DFT results

1. Sc2PBr2 in P-3m1: r²SCAN+rVV10 unscreened plasma energy of free electrons 3.27 eV, least unscreened plasma energy over polarisations 0.51 eV, lowest plasmon 1.48 eV, interband onset 1.77 eV, width of clear window above plasmon 0.29 eV, sunlight absorbed by an opaque piece 64 %
2. Ag2GaSnTe4 in Fmm2: r²SCAN+rVV10 unscreened plasma energy of free electrons 2.42 eV, least unscreened plasma energy over polarisations 0.77 eV, lowest plasmon 13.59 eV, interband onset 0.63 eV, sunlight absorbed by an opaque piece 68 %, daylight through a 10 nm film 60 %
3. La8Rh5Ag in I-4: r2SCAN volume 26.7 Å³ per atom
4. LiRhZnSn in F-43m: r2SCAN colour CIELAB (L*) 70, colour CIELAB (a*) -1, colour CIELAB (b*) -2, colour CIELAB (C*) 3
5. KPuSn2F8 in P-1: r²SCAN+U mean Bader charge (K) 0.91 e, mean Bader charge (Pu) 2.33 e, mean Bader charge (Sn) 1.61 e, mean Bader charge (F) -0.81 e
6. Sc3AuN in Pm-3m: r2SCAN site moments (Sc) 0.08 μB, site moments (Au) 0.05 μB
7. Sc2Ni3Al5 in Cmc21: r2SCAN colour CIELAB (L*) 79, colour CIELAB (a*) -2, colour CIELAB (b*) 3, colour CIELAB (C*) 3
8. Sr3Sm2UN6 in C2/m: r²SCAN shifted to the HSE06 gap refractive index at 589 nm (perpendicular to the ab plane) 2.90, refractive index at 589 nm (along a) 3.10, refractive index at 589 nm (along b) 3.12
9. C20H12ClO2PS in P-1: r²SCAN+rVV10 computed band gap 2.77 eV
10. Zr2Ni4AlSb in P-3m1: r2SCAN states at Fermi level with spin-orbit coupling 0.55 per eV per atom
11. CaLaNi in Cmcm: r2SCAN states at the Fermi level per eV per atom of its element (Ca 3d) 0.50, states at the Fermi level per eV per atom of its element (La 5d) 1.08, states at the Fermi level per eV per atom of its element (La 4f) 0.088, states at the Fermi level per eV per atom of its element (Ni 3d) 0.29
12. NbFe3Ga2 in C2/m: r2SCAN energy of formation -0.09 eV per atom
13. CaAg2Au9 in R-3m: r2SCAN computed band gap with spin-orbit coupling 0.00 eV
14. C12H12Br2CuN2O3 in P-1: r²SCAN+rVV10 computed band gap 1.78 eV
15. Y4SbTe3 in Pm-3m: r²SCAN+rVV10 mean Bader basin volume (Y) 17.1 Å³, mean Bader basin volume (Sb) 42.4 Å³, mean Bader basin volume (Te) 40.4 Å³
16. Ba3Ag3In in Cmcm: r2SCAN electrons per atom (filled shells, Ba 5p) 6.0, band centre from the Fermi level (filled shells, Ba 5p) -14.28 eV, electrons per atom (filled shells, Ag 4d) 9.9, band centre from the Fermi level (filled shells, Ag 4d) -4.89 eV, electrons per atom (filled shells, In 5s) 1.6, band centre from the Fermi level (filled shells, In 5s) -5.18 eV
17. LiBaYO3 in Cmcm: r2SCAN electrons per atom (filled shells, Ba 5p) 5.9, band centre from the valence band top (filled shells, Ba 5p) -10.81 eV, electrons per atom (filled shells, Y 4d) 1.3, band centre from the valence band top (filled shells, Y 4d) -1.78 eV, electrons per atom (filled shells, O 2p) 5.2, band centre from the valence band top (filled shells, O 2p) -1.22 eV
18. ScIrSn2 in Cmcm: r2SCAN mean interband ε2 from 800 to 2500 nm 28
19. LaGdS2 in R-3m: r2SCAN plasma frequency 4.66 eV, rms Fermi velocity 5.85 ×10⁵ m/s, resistivity times mean free path 14.6 ×10⁻¹⁶ Ω m², lowest plasma frequency 4.58 eV, highest plasma frequency 4.82 eV, resistivity times mean free path along best axis 13.7 ×10⁻¹⁶ Ω m²
20. KNpH2F8 in P-1: HSE06 computed least direct gap 3.66 eV
21. AcSiBO5 in P3121: r2SCAN quadrupole coupling size (B) 0.448 MHz, highest NQR line (B) 0.240 MHz
22. TaAuZn in P4/nmm: r2SCAN quadrupole coupling size (Zn) 3.68 MHz, highest NQR line (Zn) 1.10 MHz
23. MnAl in Pmma: r2SCAN interband ε2 (3 eV) 12, interband ε2 (5 eV) 8.6
24. Cs2LiAuCl6 in I4/mmm: r²SCAN+rVV10 electron density of states mass 5.1 m_e, effective density of conduction states at 300 K 2.9e+20 per cm³, distance to the next conduction band 4.30 eV, hole mass 2.9 m_e, hole density of states mass 4.7 m_e, effective density of valence states at 300 K 2.5e+20 per cm³
25. Li3Al2CrO6 in C2/m: r²SCAN+U energy of formation -2.83 eV per atom
26. LuCr4Al8 in I4/mmm: r2SCAN mean Bader charge (Lu) 1.56 e, mean Bader charge (Cr) -0.59 e, mean Bader charge (Al) 0.10 e
27. Rb2B10O14(OH)4·H2O in P-1: HSE06 computed band gap 7.73 eV
28. Na2SrBiH in P4/mmm: r²SCAN+rVV10 distance to the next valence band 0.00 eV
29. MgPt3Si in Cm: r2SCAN absorption of a small sphere in water (400 to 700 nm) 18 μm²/μm³, absorption of a small sphere in water (700 to 1350 nm) 4.3 μm²/μm³
30. Ba3InSn2O9 in P-3m1: r2SCAN nearest neighbours (Sn–O) 2.05 Å, nearest neighbours (In–O) 2.14 Å, nearest neighbours (Ba–O) 2.94 Å
31. AgCuRhO4 in Imma: HSE06 computed gap of one spin 2.88 eV
32. Ca2Cu4AlGe3 in P-4m2: r2SCAN reflectance (450 nm) 38 %, reflectance (550 nm) 54 %, reflectance (633 nm) 56 %, reflectance (650 nm) 57 %